First-principles data

Within B3LYP-D4/C-PCM with 12 explicit outer waters, aqueous [Ca(C3H2O4)(OH)(H2O)5]⁻ (capped trigonal prismatic, singlet, ligand bound by 1 carboxyl O; ligand, in any protonation state: malonate) is found to have an average Ca–O bond distance for coordinated carboxy groups of 2.382 Å, an average calcium–hydroxide bond distance of 2.325 Å, an average Ca–OH₂ bond length of 2.498 Å, a no. of H-bonds donated to outer H₂O of 6 and a number of hydrogen bonds accepted from outer-sphere water molecules of 10.